| compound | symmetry | system | theory | result |
|---|---|---|---|---|
| pyrochlore La<sub>2</sub>Ir<sub>2</sub>O<sub>7</sub> | - | 193Ir nuclear gamma resonance (NGR) spectrum | r²SCAN | chemical isomer shift of Ir relative to iridium metal -1.34 mm/s |
| tetragonal Y<sub>4</sub>IrIn<sub>3</sub> | P4/mmm | 193Ir nuclear gamma resonance (NGR) spectrum | r²SCAN | chemical isomer shift of Ir relative to iridium metal 1.64 mm/s |
| tetragonal RhIr<sub>2</sub>Ga<sub>4</sub> | I4/mmm | 193Ir nuclear gamma resonance (NGR) spectrum | r²SCAN | chemical isomer shift of Ir relative to iridium metal -0.77 mm/s |
| CaIr2Ga2 | I4/mmm | 193Ir Mössbauer spectrum | r²SCAN | chemical isomer shift of Ir relative to iridium metal 1.43 mm/s |
| tetragonal YNiIrGe<sub>2</sub> | P4/nmm | 193Ir nuclear gamma resonance (NGR) spectrum | r²SCAN | chemical isomer shift of Ir relative to iridium metal -0.52 mm/s |
| monoclinic NaSr<sub>2</sub>IrO<sub>6</sub> | P2<sub>1</sub>/c | 193Ir nuclear gamma resonance (NGR) spectrum | r²SCAN | chemical isomer shift of Ir relative to iridium metal 1.77 mm/s |
| orthorhombic CrRh<sub>2</sub>Ir | Ama2 | 193Ir nuclear gamma resonance (NGR) spectrum | r²SCAN | chemical isomer shift of Ir relative to iridium metal 0.91 mm/s |
| tetragonal V<sub>5</sub>Mn<sub>4</sub>Ir | P4/mmm | 193Ir nuclear gamma resonance (NGR) spectrum | r²SCAN | chemical isomer shift of Ir relative to iridium metal 1.19 mm/s |
| Ca2RhIrZn | Imm2 | 193Ir Mössbauer spectrum | r²SCAN | chemical isomer shift of Ir relative to iridium metal 1.57 mm/s |
| tetragonal Li<sub>4</sub>RhIrGa<sub>2</sub> | P-4m2 | 193Ir nuclear gamma resonance (NGR) spectrum | r²SCAN | chemical isomer shift of Ir relative to iridium metal 0.74 mm/s |
| rhombohedral SrIrO<sub>3</sub> | R-3c | 193Ir nuclear gamma resonance (NGR) spectrum | r²SCAN | chemical isomer shift of Ir relative to iridium metal -1.39 mm/s |
| orthorhombic MoIr<sub>2</sub>Al<sub>8</sub> | Immm | 193Ir nuclear gamma resonance (NGR) spectrum | r²SCAN | chemical isomer shift of Ir relative to iridium metal 0.38 mm/s |
| Bi3Ir | Im-3 | Mössbauer hyperfine parameters of 193Ir | r2SCAN+rVV10 | chemical isomer shift of Ir relative to iridium metal -0.68 mm/s |
| tetragonal KIrPtGe<sub>2</sub> | I-4m2 | 193Ir nuclear gamma resonance (NGR) spectrum | r²SCAN | chemical isomer shift of Ir relative to iridium metal -0.41 mm/s |
| Ir2CrAl | P4/mmm | 193Ir Mössbauer spectrum | r²SCAN | chemical isomer shift of Ir relative to iridium metal 0.38 mm/s |
| orthorhombic TaIrPd<sub>2</sub> | Amm2 | 193Ir nuclear gamma resonance (NGR) spectrum | r²SCAN | chemical isomer shift of Ir relative to iridium metal 0.56 mm/s |
| orthorhombic ScRuIrIn | Pmmm | 193Ir nuclear gamma resonance (NGR) spectrum | r²SCAN | chemical isomer shift of Ir relative to iridium metal -0.29 mm/s |
| HfTaCo2Ir2Zn2 | P-4m2 | 193Ir Mössbauer spectrum | r²SCAN | chemical isomer shift of Ir relative to iridium metal 1.08 mm/s |
| Ca2Ni3IrGe4 | P-4m2 | 193Ir Mössbauer spectrum | r²SCAN | chemical isomer shift of Ir relative to iridium metal 0.02 mm/s |
| cubic MgZrNiIr | F-43m | 193Ir nuclear gamma resonance (NGR) spectrum | r²SCAN | chemical isomer shift of Ir relative to iridium metal 1.76 mm/s; nuclear quadrupole splitting of Ir 0.00 mm/s |
| orthorhombic YScIr | Pnma | 193Ir nuclear gamma resonance (NGR) spectrum | r²SCAN | chemical isomer shift of Ir relative to iridium metal 2.50 mm/s |
| TiV2Ir | F-43m | 193Ir Mössbauer spectrum | r²SCAN | chemical isomer shift of Ir relative to iridium metal 1.99 mm/s; nuclear quadrupole splitting of Ir 0.00 mm/s |
| rhombohedral Rb<sub>3</sub>Sr<sub>3</sub>IrO<sub>8</sub> | R-3m | 193Ir nuclear gamma resonance (NGR) spectrum | r²SCAN | chemical isomer shift of Ir relative to iridium metal 1.18 mm/s |
| tetragonal TiRhIrIn | I-4m2 | 193Ir nuclear gamma resonance (NGR) spectrum | r²SCAN | chemical isomer shift of Ir relative to iridium metal 0.06 mm/s |
| cubic NbRuIrZn | F-43m | 193Ir nuclear gamma resonance (NGR) spectrum | r²SCAN | chemical isomer shift of Ir relative to iridium metal 0.31 mm/s; nuclear quadrupole splitting of Ir 0.00 mm/s |
| orthorhombic CaCoIr | Imma | 193Ir nuclear gamma resonance (NGR) spectrum | r²SCAN | chemical isomer shift of Ir relative to iridium metal 1.52 mm/s |
| orthorhombic Ir<sub>2</sub>Zn<sub>3</sub>Al<sub>8</sub> | Cmmm | 193Ir nuclear gamma resonance (NGR) spectrum | r²SCAN | chemical isomer shift of Ir relative to iridium metal 0.95 mm/s |
| ScHfNiIr | F-43m | 193Ir Mössbauer spectrum | r²SCAN | chemical isomer shift of Ir relative to iridium metal 2.29 mm/s |
| ZnIr2S4 | Fd-3m | 193Ir Mössbauer spectrum | r²SCAN | chemical isomer shift of Ir relative to iridium metal -0.56 mm/s |
| tetragonal Y<sub>2</sub>IrPd | P4/mmm | 193Ir nuclear gamma resonance (NGR) spectrum | r²SCAN | chemical isomer shift of Ir relative to iridium metal 1.68 mm/s |
| orthorhombic FeCoNiIr | Pmmm | 193Ir nuclear gamma resonance (NGR) spectrum | r²SCAN | chemical isomer shift of Ir relative to iridium metal 0.73 mm/s |
| cubic MgTiCoIr | F-43m | 193Ir nuclear gamma resonance (NGR) spectrum | r²SCAN | chemical isomer shift of Ir relative to iridium metal 1.51 mm/s |